Relaxed structures from a DFT study of an adlayer of dmap on Al/Cu-terminated θ-CuAl2(101)

They can include metastable forms and reference structures, such as a clean host or a free molecule. Learned potentials proposed many of the starting structures, and made any amorphous part.

A slab (Al48C15Cu24H36N3O3), relaxed in rev-vdW-DF2 with the first 30 atoms held:
129
Lattice="12.0884 0 0 -3.0221 11.6434 0 0 0 27.5" pbc="T T F"
Al 3.979 2.763 6
Al 10.023 2.763 6
Al 0.957 6.644 6
Al 7.001 6.644 6
Al -2.065 10.525 6
Al 3.979 10.525 6
Cu 0 1.254 6.348
Cu 6.044 1.254 6.348
Cu 3.022 5.135 6.348
Cu 9.066 5.135 6.348
Cu 0 9.016 6.348
Cu 6.044 9.016 6.348
Al 0.957 3.626 6.696
Al 7.001 3.626 6.696
Al 3.979 7.507 6.696
Al 10.023 7.507 6.696
Al 0.957 11.388 6.696
Al 7.001 11.388 6.696
Al 2.065 1.235 7.896
Al 8.11 1.235 7.896
Al -0.957 5.116 7.896
Al 5.088 5.116 7.896
Al 2.065 8.997 7.896
Al 8.11 8.997 7.896
Cu 3.022 3.607 8.244
Cu 9.066 3.607 8.244
Cu 0 7.488 8.244
Cu 6.044 7.488 8.244
Cu 3.022 11.369 8.244
Cu 9.066 11.369 8.244
Al 11.124 2.099 8.648
Al 2.042 5.978 8.562
Al 8.097 5.988 8.563
Al -1.008 9.842 8.581
Al 5.051 9.834 8.58
Al 5.068 2.088 8.656
Al 3.986 7.463 9.724
Al 10.045 7.467 9.74
Al 0.945 11.33 9.729
Al 6.971 11.351 9.653
Al 0.977 3.619 9.777
Al 7.025 3.614 9.789
Cu 2.979 9.788 10.143
Cu 2.954 2.104 10.239
Cu 9.008 2.103 10.202
Cu 0.028 5.932 10.169
Cu 6.082 5.933 10.156
Cu 9.008 9.79 10.197
Al 3.866 4.523 10.394
Al 9.913 4.521 10.376
Al 0.914 0.495 10.55
Al 6.979 0.492 10.493
Al 0.968 8.23 10.536
Al 7.005 8.254 10.537
Al 5.031 1.953 11.643
Al -0.98 9.768 11.556
Al 5.054 9.767 11.612
Al 11.04 1.924 11.678
Al 2.036 5.86 11.806
Cu 9.037 0.428 11.933
Cu -0.292 4.224 11.917
Cu 5.755 4.279 11.941
Al 8.049 5.763 11.855
Cu 3.012 0.437 11.993
Cu 9.059 8.093 12.06
Cu 3.011 8.196 12.056
Al -1.281 6.456 12.285
Al 4.799 6.574 12.252
Al 1.681 10.339 12.317
Al 7.856 10.571 12.273
Al 7.636 2.594 12.438
Al 1.658 2.743 12.46
O 8.071 4.314 13.207
O 2.053 4.535 13.223
O 8.585 9.787 13.703
H 0.858 0.321 14.393
H 11.607 1.493 14.44
H 7.17 0.013 14.497
H 8.9 0.437 14.523
H 0.911 5.657 14.535
H 6.593 8.138 14.547
N 7.58 2.087 14.576
N 1.45 2.343 14.561
C 8.514 4.415 14.574
C 1.663 4.842 14.582
H 9.537 4.848 14.555
H -0.648 8.584 14.593
H 6.022 9.807 14.577
H 3.076 1.014 14.74
H 9.593 2.561 14.742
H 5.853 3.323 14.687
H 5.564 1.578 14.826
H 3.516 2.737 14.787
H -0.125 3.678 14.786
H -0.928 10.322 14.823
C 7.914 0.692 14.938
C 0.505 1.25 14.862
H 7.613 6.333 14.897
H 3.212 6.291 14.972
H 9.272 7.77 15.028
C 8.138 9.585 15.048
C 2.777 2.001 15.122
C 6.24 2.392 15.121
C 8.64 2.984 15.104
C 0.924 3.613 15.123
C 6.692 9.096 15.082
H 3.678 4.643 15.44
C 7.625 5.348 15.381
C 2.839 5.351 15.406
C -0.736 9.369 15.361
H 6.586 5.005 15.454
H 8.194 10.558 15.58
C 9.06 8.567 15.763
H 0.237 9.463 15.872
H 7.919 0.575 16.038
H 0.422 1.11 15.955
H 6.341 8.959 16.118
H 2.735 1.983 16.227
H 6.276 2.462 16.225
H 8.645 2.966 16.211
H 0.946 3.578 16.229
N -1.757 9 16.322
H 8.034 5.475 16.395
H 2.505 5.555 16.437
H 8.484 8.12 16.592
H -2.213 10.936 17.17
C -1.866 9.912 17.439
H -0.882 10.019 17.921
H 9.516 9.507 18.183

A slab (Al48C15Cu24H36N3O3), relaxed in rev-vdW-DF2 with the first 30 atoms held:
129
Lattice="12.0884 0 0 -3.0221 11.6434 0 0 0 27.5" pbc="T T F"
Al 3.979 2.763 6
Al 10.023 2.763 6
Al 0.957 6.644 6
Al 7.001 6.644 6
Al -2.065 10.525 6
Al 3.979 10.525 6
Cu 0 1.254 6.348
Cu 6.044 1.254 6.348
Cu 3.022 5.135 6.348
Cu 9.066 5.135 6.348
Cu 0 9.016 6.348
Cu 6.044 9.016 6.348
Al 0.957 3.626 6.696
Al 7.001 3.626 6.696
Al 3.979 7.507 6.696
Al 10.023 7.507 6.696
Al 0.957 11.388 6.696
Al 7.001 11.388 6.696
Al 2.065 1.235 7.896
Al 8.11 1.235 7.896
Al -0.957 5.116 7.896
Al 5.088 5.116 7.896
Al 2.065 8.997 7.896
Al 8.11 8.997 7.896
Cu 3.022 3.607 8.244
Cu 9.066 3.607 8.244
Cu 0 7.488 8.244
Cu 6.044 7.488 8.244
Cu 3.022 11.369 8.244
Cu 9.066 11.369 8.244
Al 5.033 2.078 8.574
Al 11.093 2.07 8.588
Al -0.965 9.873 8.561
Al 5.065 9.858 8.565
Al 2.06 5.985 8.66
Al 8.089 5.963 8.651
Al 6.994 3.55 9.717
Al 0.916 3.601 9.658
Al 7.009 11.341 9.726
Al 0.974 11.354 9.743
Al 4.006 7.499 9.791
Al 10.042 7.5 9.772
Cu 9.11 9.822 10.145
Cu 2.961 2.034 10.196
Cu 9.026 2.019 10.15
Cu -0.057 6 10.228
Cu 5.976 5.972 10.22
Cu 3.046 9.809 10.173
Al 0.839 8.409 10.396
Al 6.898 8.408 10.374
Al 0.951 0.513 10.545
Al 7.016 0.452 10.519
Al 3.948 4.37 10.54
Al 9.983 4.383 10.502
Al 5.06 1.987 11.562
Al 8.053 5.861 11.628
Al 11.082 2.01 11.651
Al 1.979 5.8 11.71
Al -1.01 9.694 11.845
Al 5.057 9.694 11.838
Cu 2.743 8.117 11.931
Cu 8.773 8.171 11.922
Cu -0.074 4.323 11.958
Cu 6.071 4.305 11.963
Cu 3.02 0.355 12.077
Cu 9.047 0.402 12.055
Al 1.822 2.897 12.244
Al 7.85 10.477 12.246
Al 7.684 2.502 12.32
Al 1.764 10.369 12.296
Al -1.396 6.569 12.439
Al 4.656 6.555 12.457
O 5.139 8.29 13.194
O -0.999 8.315 13.251
O 2.517 2.046 13.642
H 10.101 4.019 14.339
H 0.055 1.582 14.438
H 8.676 5.084 14.41
H 6.793 8.705 14.353
H 4.069 4.096 14.52
H 5.825 4.371 14.548
N -1.542 6.074 14.535
C 5.739 8.385 14.501
H -2.221 9.354 14.548
H 1.065 0.126 14.599
N 4.64 6.13 14.592
C -1.435 8.573 14.606
H 0.156 4.84 14.683
H 6.686 6.455 14.686
H 0.504 6.581 14.715
C 9.679 4.911 14.827
H 8.908 7.326 14.785
H 3.044 7.53 14.762
H 2.593 5.82 14.914
H 5.16 10.425 14.879
C 2.105 1.953 15.006
C 4.864 4.715 14.959
H 0.132 9.997 14.977
C 0.835 1.096 15.077
C -0.188 5.809 15.07
C 5.78 6.957 15.065
C 9.958 7.303 15.12
C 3.354 6.564 15.181
H 3.553 0.415 15.422
H 1.87 2.981 15.358
C 5.049 9.439 15.357
C -0.304 9.116 15.468
H 3.976 9.247 15.49
H 0.504 8.392 15.632
H 10.439 0.29 15.794
C 3.247 1.387 15.835
H 4.122 2.052 15.8
H 9.611 4.746 15.917
H 8.607 10.607 15.895
H 4.862 4.601 16.06
H -0.208 5.796 16.176
H 5.818 6.962 16.171
H 9.982 7.252 16.226
H 3.44 6.628 16.282
H 5.528 9.487 16.349
N 0.329 0.842 16.425
H -0.703 9.431 16.446
C 8.284 11.543 16.376
H 11.204 2.606 16.519
H 2.938 1.243 16.881
C -0.091 2.068 17.09
H 0.76 2.751 17.224
H 7.945 11.315 17.398
H 11.597 1.826 18.085

A slab (Al48C15Cu24H36N3O3), relaxed in rev-vdW-DF2 with the first 30 atoms held:
129
Lattice="12.0884 0 0 -3.0221 11.6434 0 0 0 27.5" pbc="T T F"
Al 3.979 2.763 6
Al 10.023 2.763 6
Al 0.957 6.644 6
Al 7.001 6.644 6
Al -2.065 10.525 6
Al 3.979 10.525 6
Cu 0 1.254 6.348
Cu 6.044 1.254 6.348
Cu 3.022 5.135 6.348
Cu 9.066 5.135 6.348
Cu 0 9.016 6.348
Cu 6.044 9.016 6.348
Al 0.957 3.626 6.696
Al 7.001 3.626 6.696
Al 3.979 7.507 6.696
Al 10.023 7.507 6.696
Al 0.957 11.388 6.696
Al 7.001 11.388 6.696
Al 2.065 1.235 7.896
Al 8.11 1.235 7.896
Al -0.957 5.116 7.896
Al 5.088 5.116 7.896
Al 2.065 8.997 7.896
Al 8.11 8.997 7.896
Cu 3.022 3.607 8.244
Cu 9.066 3.607 8.244
Cu 0 7.488 8.244
Cu 6.044 7.488 8.244
Cu 3.022 11.369 8.244
Cu 9.066 11.369 8.244
Al 5.029 2.076 8.577
Al 11.099 2.076 8.589
Al -0.967 9.87 8.559
Al 5.063 9.854 8.564
Al 2.063 5.987 8.662
Al 8.09 5.964 8.654
Al 0.921 3.612 9.667
Al 6.991 3.551 9.717
Al 7.007 11.342 9.717
Al 0.973 11.352 9.737
Al 4.008 7.497 9.795
Al 10.045 7.499 9.781
Cu 9.024 2.022 10.144
Cu 9.112 9.819 10.146
Cu 2.951 2.033 10.207
Cu -0.051 6.003 10.23
Cu 5.979 5.974 10.223
Cu 3.048 9.807 10.171
Al 0.845 8.408 10.392
Al 6.908 8.4 10.373
Al 0.946 0.506 10.541
Al 7.008 0.459 10.517
Al 3.945 4.367 10.548
Al 9.981 4.39 10.497
Al 5.054 1.984 11.567
Al 8.056 5.861 11.64
Al 11.061 2.011 11.652
Al 1.985 5.779 11.727
Al -1.008 9.701 11.834
Al 5.06 9.712 11.806
Cu 2.739 8.106 11.934
Cu 8.777 8.17 11.938
Cu 9.048 0.406 12.044
Cu -0.086 4.334 11.963
Cu 6.068 4.301 11.964
Cu 3.028 0.344 12.074
Al 7.845 10.47 12.229
Al 7.687 2.503 12.319
Al 1.708 2.784 12.258
Al 1.774 10.37 12.287
Al -1.385 6.58 12.454
Al 4.679 6.577 12.458
O -0.995 8.343 13.237
O 5.128 8.337 13.179
O 2.322 1.934 13.682
H 6.752 8.849 14.342
H 10.063 4.069 14.369
H 4.279 4.119 14.537
H 8.676 5.18 14.467
C 5.712 8.48 14.487
H 6.013 4.494 14.579
N -1.51 6.108 14.562
N 4.725 6.178 14.608
C -1.333 8.607 14.619
H -2.075 9.431 14.631
H 0.142 4.811 14.699
H 0.56 6.534 14.711
H 6.753 6.607 14.68
H 10.885 0.601 14.756
H 8.984 7.412 14.827
H 3.07 7.501 14.784
H 5.045 10.498 14.837
C 9.679 4.973 14.866
H 2.695 5.773 14.946
H 0.165 2.325 14.998
C 5.031 4.782 14.983
H 0.214 10.049 14.999
C 2.283 2.216 15.073
C -0.16 5.796 15.083
C 5.825 7.064 15.065
C 10.038 7.358 15.15
H 4.407 1.868 15.236
H 2.383 3.317 15.207
C 3.424 6.551 15.205
H 0.735 8.391 15.334
C 4.967 9.512 15.324
C -0.115 9.081 15.402
H 3.901 9.28 15.442
H 3.411 0.456 15.62
C 3.48 1.546 15.734
C 0.908 1.897 15.692
C 11.22 0.277 15.752
N 0.567 0.49 15.903
H 7.969 10.847 15.851
H 9.625 4.806 15.958
H 5.025 4.667 16.083
H -0.166 5.793 16.189
H 5.872 7.081 16.171
H 3.513 6.623 16.306
H 10.074 7.31 16.255
H 5.428 9.589 16.322
H 10.625 0.826 16.522
H -0.38 9.218 16.463
H 0.819 2.468 16.651
H 3.546 1.799 16.804
C 0.988 0.009 17.211
H 2.073 0.099 17.339
H -2.306 10.591 17.318
H 0.493 0.572 18.039

A slab (Al48C15Cu24H36N3O3), relaxed in rev-vdW-DF2 with the first 30 atoms held:
129
Lattice="12.0884 0 0 -3.0221 11.6434 0 0 0 27.5" pbc="T T F"
Al 3.979 2.763 6
Al 10.023 2.763 6
Al 0.957 6.644 6
Al 7.001 6.644 6
Al -2.065 10.525 6
Al 3.979 10.525 6
Cu 0 1.254 6.348
Cu 6.044 1.254 6.348
Cu 3.022 5.135 6.348
Cu 9.066 5.135 6.348
Cu 0 9.016 6.348
Cu 6.044 9.016 6.348
Al 0.957 3.626 6.696
Al 7.001 3.626 6.696
Al 3.979 7.507 6.696
Al 10.023 7.507 6.696
Al 0.957 11.388 6.696
Al 7.001 11.388 6.696
Al 2.065 1.235 7.896
Al 8.11 1.235 7.896
Al -0.957 5.116 7.896
Al 5.088 5.116 7.896
Al 2.065 8.997 7.896
Al 8.11 8.997 7.896
Cu 3.022 3.607 8.244
Cu 9.066 3.607 8.244
Cu 0 7.488 8.244
Cu 6.044 7.488 8.244
Cu 3.022 11.369 8.244
Cu 9.066 11.369 8.244
Al 5.034 2.078 8.573
Al 11.093 2.07 8.588
Al -0.965 9.873 8.561
Al 5.066 9.858 8.565
Al 2.06 5.985 8.66
Al 8.089 5.964 8.651
Al 0.916 3.601 9.658
Al 6.995 3.55 9.718
Al 7.01 11.341 9.727
Al 0.975 11.354 9.742
Al 4.006 7.5 9.791
Al 10.043 7.5 9.773
Cu 9.111 9.822 10.145
Cu 2.962 2.033 10.193
Cu 9.027 2.02 10.15
Cu -0.056 5.999 10.228
Cu 5.976 5.973 10.22
Cu 3.047 9.81 10.173
Al 0.84 8.409 10.396
Al 6.901 8.408 10.374
Al 0.952 0.514 10.544
Al 7.018 0.453 10.519
Al 3.949 4.371 10.54
Al 9.984 4.384 10.503
Al 5.061 1.988 11.56
Al 8.054 5.863 11.627
Al 11.084 2.01 11.652
Al 1.98 5.801 11.711
Al -1.01 9.693 11.848
Al 5.061 9.698 11.834
Cu 2.743 8.118 11.931
Cu 8.776 8.173 11.924
Cu -0.072 4.323 11.958
Cu 6.072 4.306 11.964
Cu 3.02 0.354 12.075
Cu 9.05 0.404 12.055
Al 1.831 2.904 12.241
Al 7.857 10.482 12.247
Al 7.684 2.502 12.32
Al 1.764 10.37 12.296
Al -1.395 6.566 12.44
Al 4.66 6.562 12.457
O 5.143 8.299 13.192
O -0.996 8.31 13.253
O 2.537 2.05 13.632
H 10.095 4.014 14.338
H 6.808 8.708 14.338
H 0.082 1.602 14.446
H 8.674 5.084 14.408
H 4.069 4.112 14.523
H 5.826 4.379 14.548
N -1.542 6.067 14.536
C 5.753 8.393 14.494
H 1.083 0.14 14.599
N 4.648 6.143 14.592
C -1.426 8.566 14.61
H -2.209 9.35 14.557
H 0.152 4.825 14.682
H 6.696 6.461 14.677
H 0.507 6.565 14.716
C 9.676 4.907 14.825
H 8.914 7.324 14.787
H 3.06 7.551 14.764
H 2.6 5.843 14.921
H 5.187 10.437 14.873
C 2.138 1.958 14.999
C 4.867 4.727 14.961
H 0.146 9.985 14.98
C 0.862 1.111 15.079
C -0.189 5.796 15.071
C 5.792 6.966 15.06
C 9.964 7.298 15.123
C 3.366 6.584 15.184
H 3.575 0.407 15.4
H 1.913 2.987 15.355
C 5.075 9.452 15.354
C -0.29 9.102 15.469
H 4.003 9.265 15.498
H 0.518 8.376 15.625
H 10.467 0.328 15.805
C 3.284 1.383 15.816
H 4.165 2.039 15.767
H 9.607 4.741 15.916
H 8.622 10.633 15.905
H 4.866 4.614 16.061
H -0.209 5.781 16.177
H 5.834 6.971 16.166
H 9.988 7.245 16.229
H 3.456 6.65 16.285
H 5.563 9.5 16.341
N 0.364 0.86 16.43
C 8.309 11.573 16.385
H 11.257 2.636 16.536
H -0.683 9.413 16.451
H 2.987 1.242 16.865
C -0.039 2.089 17.1
H 0.82 2.763 17.227
H 7.97 11.35 17.408
H -0.433 1.85 18.098

A slab (Al48C20Cu24H48N4O4), relaxed in rev-vdW-DF2 with the first 30 atoms held:
148
Lattice="12.0884 0 0 -3.0221 11.6434 0 0 0 27.5" pbc="T T F"
Al 3.979 2.763 6
Al 10.023 2.763 6
Al 0.957 6.644 6
Al 7.001 6.644 6
Al -2.065 10.525 6
Al 3.979 10.525 6
Cu 0 1.254 6.348
Cu 6.044 1.254 6.348
Cu 3.022 5.135 6.348
Cu 9.066 5.135 6.348
Cu 0 9.016 6.348
Cu 6.044 9.016 6.348
Al 0.957 3.626 6.696
Al 7.001 3.626 6.696
Al 3.979 7.507 6.696
Al 10.023 7.507 6.696
Al 0.957 11.388 6.696
Al 7.001 11.388 6.696
Al 2.065 1.235 7.896
Al 8.11 1.235 7.896
Al -0.957 5.116 7.896
Al 5.088 5.116 7.896
Al 2.065 8.997 7.896
Al 8.11 8.997 7.896
Cu 3.022 3.607 8.244
Cu 9.066 3.607 8.244
Cu 0 7.488 8.244
Cu 6.044 7.488 8.244
Cu 3.022 11.369 8.244
Cu 9.066 11.369 8.244
Al 5.072 2.078 8.55
Al 11.129 2.108 8.554
Al 2.014 5.957 8.594
Al 8.073 5.954 8.579
Al -1.149 9.746 8.558
Al 5.021 9.82 8.587
Al 0.791 11.209 9.479
Al 0.989 3.589 9.669
Al 7.004 3.604 9.668
Al 3.98 7.434 9.715
Al 10.021 7.425 9.713
Al 7.055 11.414 9.673
Cu 5.991 5.884 10.132
Cu 3.133 1.994 10.187
Cu 9.158 2.048 10.181
Cu -0.09 5.89 10.208
Cu 8.946 9.887 10.249
Cu 7.712 0.068 10.314
Cu 2.878 9.864 10.279
Al 7.058 8.162 10.445
Al 1.03 0.514 10.48
Al 4.004 4.291 10.512
Al 0.947 8.175 10.504
Al 9.991 4.317 10.596
Al 5.506 0.591 11.209
Al 8.049 5.869 11.626
Al 4.955 9.525 11.569
Al -1.058 9.664 11.619
Al 11.138 1.861 11.726
Al 1.941 5.733 11.69
Cu 3.139 0.24 11.872
Al 7.502 2.313 11.947
Cu 2.99 8.007 11.949
Cu 9.082 8.133 11.895
Cu -0.02 4.179 11.967
Cu 6.091 4.333 12.047
Al 1.829 2.697 12.197
Al 7.477 10.314 12.238
Al 4.603 6.256 12.322
Al -1.408 6.376 12.483
Al 1.479 9.967 12.59
Al 4.773 2.499 12.885
O 10.711 0.433 12.98
O 3.037 2.698 13.656
H 9.225 1.33 14.089
H 7.241 7.743 14.131
O -1.374 6.378 14.241
C 10.105 0.676 14.268
H 5.662 8.592 14.317
N 7.385 9.842 14.284
O 1.97 9.986 14.276
H -2.727 10.63 14.456
H 5.541 10.794 14.452
H -0.973 4.385 14.612
C 6.714 8.569 14.633
H 9.229 8.855 14.595
H 6.235 0.204 14.669
H 1.998 1.235 14.686
H 7.283 1.67 14.737
H 11.402 2.334 14.726
C 6.57 10.973 14.804
C 2.726 2.041 14.908
N 5.224 2.05 14.919
H -0.365 8.633 14.938
C 8.755 9.811 14.864
H 4.058 0.347 14.958
H 8.791 4.87 15.051
H 1.9 7.515 15.117
C 6.394 1.177 15.157
C 11.052 1.408 15.205
C -1.227 5.319 15.164
H 6.407 3.754 15.254
H 4.663 4.059 15.344
H 3.756 6.276 15.329
H -0.472 10.385 15.261
C 4.006 1.354 15.396
H 1.187 3.445 15.402
H -0.16 0.802 15.472
H 0.856 5.689 15.525
C 1.516 9.562 15.538
C 5.452 3.343 15.604
C -0.008 9.444 15.595
H 6.763 8.428 15.725
H 7.124 6.02 15.842
C 2.08 3.017 15.872
C 9.527 5.011 15.862
C 2.142 8.226 15.924
H 6.567 10.961 15.911
H 8.698 9.889 15.965
H 10.521 1.681 16.132
H 2.745 3.845 16.15
C -0.076 5.641 16.104
N 3.59 8.216 16.097
H 6.539 1.033 16.245
C 4.03 6.839 16.236
H 1.827 10.329 16.281
H 9.618 4.03 16.393
H 5.12 6.798 16.352
H 4.016 1.271 16.499
H -0.238 6.624 16.565
H -0.353 9.229 16.62
H 5.482 3.193 16.699
H 1.772 2.491 16.791
C 7.558 5.96 16.85
N 9.005 6.035 16.773
H 0.039 4.883 16.896
H 1.649 7.86 16.858
H 3.569 6.333 17.121
H 3.771 10.071 17.085
C 4.016 9.01 17.236
H 7.203 5.013 17.326
H 5.107 8.927 17.358
H 7.172 6.795 17.456
C 9.547 5.938 18.122
H -1.457 6.074 18.133
H 3.54 8.676 18.191
H 9.316 4.95 18.591
H 9.099 6.722 18.751

A slab (Al48C20Cu24H48N4O4), relaxed in rev-vdW-DF2 with the first 30 atoms held:
148
Lattice="12.0884 0 0 -3.0221 11.6434 0 0 0 27.5" pbc="T T F"
Al 3.979 2.763 6
Al 10.023 2.763 6
Al 0.957 6.644 6
Al 7.001 6.644 6
Al -2.065 10.525 6
Al 3.979 10.525 6
Cu 0 1.254 6.348
Cu 6.044 1.254 6.348
Cu 3.022 5.135 6.348
Cu 9.066 5.135 6.348
Cu 0 9.016 6.348
Cu 6.044 9.016 6.348
Al 0.957 3.626 6.696
Al 7.001 3.626 6.696
Al 3.979 7.507 6.696
Al 10.023 7.507 6.696
Al 0.957 11.388 6.696
Al 7.001 11.388 6.696
Al 2.065 1.235 7.896
Al 8.11 1.235 7.896
Al -0.957 5.116 7.896
Al 5.088 5.116 7.896
Al 2.065 8.997 7.896
Al 8.11 8.997 7.896
Cu 3.022 3.607 8.244
Cu 9.066 3.607 8.244
Cu 0 7.488 8.244
Cu 6.044 7.488 8.244
Cu 3.022 11.369 8.244
Cu 9.066 11.369 8.244
Al 5.071 2.078 8.549
Al 11.129 2.11 8.556
Al 2.014 5.959 8.592
Al 8.076 5.952 8.58
Al -1.15 9.746 8.557
Al 5.018 9.822 8.588
Al 0.79 11.208 9.486
Al 0.989 3.593 9.668
Al 7.003 3.603 9.668
Al 3.979 7.435 9.714
Al 10.024 7.423 9.711
Al 7.052 11.416 9.659
Cu 5.999 5.887 10.131
Cu 3.131 1.998 10.185
Cu 9.152 2.049 10.179
Cu -0.088 5.894 10.205
Cu 7.716 0.063 10.333
Cu 2.88 9.871 10.284
Cu 8.944 9.888 10.256
Al 7.069 8.155 10.445
Al 1.027 0.513 10.482
Al 4.007 4.297 10.506
Al 0.946 8.181 10.508
Al 9.993 4.32 10.591
Al 5.504 0.611 11.207
Al 8.065 5.863 11.639
Al 4.951 9.509 11.579
Al -1.046 9.679 11.609
Al 11.128 1.867 11.723
Al 1.946 5.735 11.674
Cu 3.142 0.255 11.883
Cu 9.1 8.123 11.894
Al 7.5 2.321 11.953
Cu -0.026 4.183 11.966
Cu 6.091 4.339 12.041
Cu 2.984 8.011 11.953
Al 1.803 2.682 12.188
Al 7.458 10.322 12.217
Al 4.605 6.265 12.316
Al -1.363 6.385 12.483
Al 1.495 9.988 12.599
Al 4.743 2.526 12.881
O 10.68 0.439 12.965
O 3.004 2.744 13.644
H 9.162 1.283 14.078
H 7.353 7.742 14.102
O -1.109 6.482 14.218
C 10.07 0.667 14.253
H 5.757 8.538 14.343
N 7.431 9.847 14.268
O 2.008 10.043 14.278
H -2.725 10.739 14.399
H 9.337 8.964 14.483
H 5.559 10.735 14.484
C 6.819 8.547 14.628
H 6.203 0.309 14.728
H 1.959 1.322 14.722
H 11.236 2.419 14.738
H 7.242 1.781 14.776
C 8.816 9.879 14.804
C 6.592 10.949 14.806
C 2.682 2.139 14.917
N 5.181 2.154 14.937
H 4.017 0.45 15.039
H 10.763 4.569 14.971
H -0.309 8.678 14.971
H 8.579 5.655 15.109
H 1.957 7.558 15.136
C 6.353 1.292 15.201
C 10.995 1.44 15.179
H 6.331 3.899 15.196
H 1.13 3.564 15.336
H 4.583 4.158 15.307
C -1.347 5.625 15.317
H 3.848 6.355 15.306
H -0.418 10.435 15.281
H -0.152 0.904 15.365
C 3.962 1.473 15.437
C 1.573 9.615 15.545
C 5.394 3.473 15.577
C 0.049 9.497 15.619
H 6.903 8.395 15.719
C 2.018 3.152 15.834
H 0.719 5.741 15.911
C 9.344 5.952 15.872
C 2.211 8.281 15.93
H 8.793 9.928 15.908
H 6.619 10.942 15.912
H 9.296 7.05 15.97
H 10.494 1.603 16.145
H 2.679 3.99 16.092
N 3.664 8.29 16.079
C 4.133 6.921 16.208
H 6.492 1.17 16.292
H 5.228 6.897 16.297
H 1.891 10.384 16.284
H 8.369 3.496 16.407
C -0.271 5.829 16.375
H 3.97 1.432 16.543
H 5.445 3.359 16.675
H -0.283 9.292 16.651
H 1.698 2.662 16.769
H -0.362 6.832 16.817
H 10.071 3.561 16.946
H 1.737 7.922 16.876
H 6.921 5.639 17.07
H 3.704 6.405 17.103
H 3.838 10.147 17.065
C 9.061 3.927 17.168
H -0.355 5.096 17.191
N 9.05 5.379 17.183
C 4.097 9.089 17.213
H 5.19 9.019 17.319
C 7.799 5.896 17.707
H 7.852 6.993 17.779
H 8.768 3.544 18.158
H 3.638 8.75 18.173
H 7.617 5.493 18.715

A slab (Al48C20Cu24H48N4O4), relaxed in rev-vdW-DF2 with the first 30 atoms held:
148
Lattice="12.0884 0 0 -3.0221 11.6434 0 0 0 27.5" pbc="T T F"
Al 3.979 2.763 6
Al 10.023 2.763 6
Al 0.957 6.644 6
Al 7.001 6.644 6
Al -2.065 10.525 6
Al 3.979 10.525 6
Cu 0 1.254 6.348
Cu 6.044 1.254 6.348
Cu 3.022 5.135 6.348
Cu 9.066 5.135 6.348
Cu 0 9.016 6.348
Cu 6.044 9.016 6.348
Al 0.957 3.626 6.696
Al 7.001 3.626 6.696
Al 3.979 7.507 6.696
Al 10.023 7.507 6.696
Al 0.957 11.388 6.696
Al 7.001 11.388 6.696
Al 2.065 1.235 7.896
Al 8.11 1.235 7.896
Al -0.957 5.116 7.896
Al 5.088 5.116 7.896
Al 2.065 8.997 7.896
Al 8.11 8.997 7.896
Cu 3.022 3.607 8.244
Cu 9.066 3.607 8.244
Cu 0 7.488 8.244
Cu 6.044 7.488 8.244
Cu 3.022 11.369 8.244
Cu 9.066 11.369 8.244
Al 5.071 2.08 8.546
Al 11.129 2.108 8.554
Al 2.018 5.96 8.595
Al 8.073 5.953 8.578
Al -1.147 9.748 8.557
Al 5.022 9.821 8.591
Al 0.793 11.206 9.483
Al 0.99 3.588 9.666
Al 7.002 3.603 9.667
Al 3.983 7.437 9.72
Al 10.023 7.424 9.704
Al 7.056 11.413 9.67
Cu 5.995 5.888 10.131
Cu 3.135 1.997 10.186
Cu 9.156 2.047 10.178
Cu -0.084 5.892 10.206
Cu 8.953 9.891 10.249
Cu 7.717 0.066 10.328
Cu 2.888 9.873 10.289
Al 7.066 8.163 10.441
Al 1.032 0.515 10.481
Al 4.01 4.295 10.512
Al 0.957 8.179 10.507
Al 9.996 4.315 10.595
Al 5.504 0.627 11.191
Al 8.065 5.872 11.623
Al 4.963 9.521 11.587
Al -1.042 9.668 11.617
Al 11.135 1.86 11.725
Al 1.947 5.734 11.687
Cu 3.144 0.243 11.874
Cu 9.095 8.133 11.884
Al 7.509 2.327 11.951
Cu -0.015 4.177 11.961
Cu 6.101 4.348 12.047
Cu 2.994 8.01 11.956
Al 1.829 2.695 12.197
Al 7.49 10.312 12.234
Al 4.607 6.262 12.33
Al -1.375 6.399 12.465
Al 1.514 9.995 12.593
Al 4.776 2.528 12.89
O 10.699 0.432 12.973
O 3.034 2.701 13.656
H 9.155 1.256 14.059
O -1.294 6.425 14.219
H 7.437 7.736 14.157
C 10.07 0.658 14.253
H 5.817 8.506 14.333
N 7.468 9.843 14.281
O 2.058 10.05 14.265
H -2.686 10.737 14.412
H 5.582 10.703 14.495
H -0.814 4.45 14.587
C 6.869 8.54 14.649
H 9.368 8.957 14.55
H 6.312 0.327 14.699
H 2.034 1.204 14.677
H 11.258 2.398 14.698
H 7.3 1.832 14.784
C 8.85 9.886 14.831
C 6.612 10.936 14.813
C 2.73 2.037 14.906
N 5.226 2.132 14.934
H -0.234 8.646 14.947
H 4.119 0.39 14.979
H 8.952 4.851 15.095
C -1.082 5.378 15.142
H 2.112 7.601 15.143
C 6.425 1.305 15.191
C 10.97 1.454 15.183
H 6.334 3.89 15.248
H 4.579 4.119 15.331
H -0.388 10.395 15.258
H -0.205 0.904 15.45
C 4.029 1.398 15.409
H 1.134 3.385 15.39
H 1.003 5.791 15.431
H 4.039 6.451 15.41
C 1.623 9.633 15.536
C 5.397 3.442 15.602
C 0.103 9.47 15.598
H 6.928 8.416 15.743
C 2.042 2.99 15.862
C 9.705 5.029 15.882
H 7.26 5.966 15.928
C 2.299 8.329 15.95
H 8.812 9.96 15.933
H 6.643 10.935 15.919
C 0.09 5.739 16.04
H 10.425 1.698 16.109
H 2.675 3.842 16.142
N 3.741 8.383 16.165
H 6.56 1.166 16.28
C 4.228 7.023 16.334
H 1.91 10.422 16.265
H 9.848 4.06 16.422
H 4.034 1.324 16.513
H -0.076 6.727 16.489
H 5.308 7.026 16.524
H -0.235 9.254 16.626
H 5.431 3.31 16.699
H 1.75 2.455 16.782
H 0.245 5 16.842
N 9.169 6.042 16.797
C 7.73 5.9 16.919
H 1.799 7.947 16.874
H 3.811 10.248 17.147
H 3.73 6.496 17.185
C 4.101 9.201 17.311
H 7.434 4.927 17.381
H 5.191 9.17 17.46
H 7.329 6.703 17.557
C 9.76 5.983 18.128
H -1.251 6.165 18.099
H 3.616 8.851 18.255
H 9.588 4.992 18.614
H 9.301 6.755 18.764
